Computed values

RPBE on rescaled rev-vdW-DF2 geometries run on Mo in place of one Si atom 0.6 Å below the Co/Si-terminated CoSi(100) surface (remark: the same calculation in rev-vdW-DF2 missed its lab check on pure metals; the clean slab may be magnetic) finished: substitution energy E_sub (Mo on the Si site, elemental solid reference states) = 1.56 eV
ωB97M-V//ωB97X-D3(BJ) run on gaseous Te(OEt)2, name: diethoxotellurium finished: Te 5p weight in the excess-electron MO of the relaxed anion = 90 %, O 2p weight in the excess-electron MO of the relaxed anion = 6 %, RMS radius of the excess-electron orbital in the relaxed anion = 1.7 angstrom
harmonic transition-state theory on optB88-vdW//rev-vdW-DF2 run on elementary step SiI3CH3* + * → SiI2CH3* + I* on NbSi2(10-12) with Si termination (remark: the same calculation in rev-vdW-DF2 missed its lab check on barriers; an adsorbed state has a lower form, perhaps behind a barrier) finished: log10(kf/s⁻¹) at 200 °C = 10.0, log10(kf/s⁻¹) at 300 °C = 10.4, log10(kf/s⁻¹) at 400 °C = 10.7
harmonic transition-state theory on optB88-vdW//rev-vdW-DF2 run on reaction Rh(C2H4)2(Cp)* → Rh(C2H4)(Cp)* + C2H4* on Rh(111) precovered with 3.8 NH per nm², slab cell with a surface area of 1.57 nm² (remark: the same calculation in rev-vdW-DF2 missed its lab check on clean surfaces' barriers; only an estimate, as no saddle converged; may be too fast, as any rise to the separated fragments isn't counted) finished: log10(kf/s⁻¹) at 200 °C = 4.0, log10(kf/s⁻¹) at 300 °C = 6.0, log10(kf/s⁻¹) at 400 °C = 7.4
PBE0-D3(BJ)//ωB97X-D3(BJ) run on PdO + Cl⁻ channel of DEA to gaseous PdOCl (remark: not checked against measurements) finished: thermochemical reaction threshold ΔE(0 K) = -0.40 eV
GGA-PBEsol run on polar o-HfO2 (Pca21) with 12.5% La on the cation sublattice in adjacent-site clusters and 3.12% compensating vacancies on the O sublattice, unstressed Hf28La4O62 supercell, single-domain, long axis labelled 1, positive 3 along the polarization relative to the fluorite parent phase (remark: not checked against measurements; the polar phase is strongly distorted) finished: C44 = 57 GPa, C55 = 60 GPa, C66 = 93 GPa
r2SCAN molecular dynamics run on fluorinated monoclinic HfO2(-111) surface with 18.3 F atoms per nm², one impact of a neutral 35 eV Ar atom, target at 0 K, bombarded at normal incidence, line of incidence 1.14 Å from F (1.0 Å above the surface) and 1.30 Å from Hf (0.5 Å deep), depth zero at the highest host atom, negative on the vacuum side (remark: one trajectory, not a mean) finished: instantaneous slab kinetic energy (t = 188.7 fs) = 12.58 eV, instantaneous slab kinetic energy (t = 272 fs) = 9.35 eV
r²SCAN run on low quartz (silicon(IV) oxide), Zr_Si–V_O center, net charge +2 e finished: QTAIM charge of a single O atom 3.1 Å away from the defect centre = -1.61 e, QTAIM charge of a single Si atom 3.5 Å away from the defect centre = 3.23 e, QTAIM charge of a single Si atom 3.9 Å away from the defect centre = 3.21 e, QTAIM charge of a single Si atom 4.3 Å away from the defect centre = 3.23 e, QTAIM charge of a single O atom 4.6 Å away from the defect centre = -1.61 e, QTAIM charge of a single Si atom 4.6 Å away from the defect centre = 3.21 e
CCSD(T)//ωB97X-D3(BJ) run on gaseous ReF2, name: rhenium difluoride (remark: not checked against measurements) finished: vertical ionization energy = 9.91 eV, first adiabatic ionization energy = 9.26 eV, vertical electron affinity (VEA) = 1.89 eV, adiabatic electron affinity (EA_a) = 1.92 eV, anion VDE = 2.00 eV
r2SCAN+rVV10 run on (10-10)-cut slab of B4 (wurtzite, P63mc) AlN with 5 cationic layers and vacuum on both sides, adsorbate-free (remark: not checked against measurements) finished: average bond length of 3-fold coordinated surface N = 1.79 angstrom, mean QTAIM charge of surface N with 3 nearest-neighbour cations = -2.34 e, average bond length of 4-fold coordinated surface N = 1.86 angstrom, mean QTAIM charge of surface N with 4 nearest-neighbour cations = -2.43 e
HISS run on As DB (AsGaIn back-bonded) near Al2O3/In0.5Ga0.5As(001) with As termination, 1.4 Å into the In0.5Ga0.5As from interface 2, the lower As-terminated (001) face of In0.5Ga0.5As against Al2O3, total charge +1, reaction: As-H + H on an anion → bare As + H2 (remark: one path at one site in one model; the bonds that change differ from those named; more than one step, with one saddle converged; not checked against measurements) finished: transition state energy (ETS) with respect to the isolated neutral DB, gaseous H2 and a hole at the In0.5Ga0.5As valence band edge = 0.87 eV
r2SCAN + spin-orbit coupling + Boltzmann transport with a constant mean free path run on face-centered cubic elemental barium, structure optimized with r2SCAN (remark: the same calculation in r2SCAN missed its lab check; the lattice has imaginary phonons at 295 K in one or more functionals) finished: ordinary Hall coefficient R0 in the weak-field limit at 295 K (negative for electron-like carriers) = 28.3 ×10⁻¹⁰ m³/C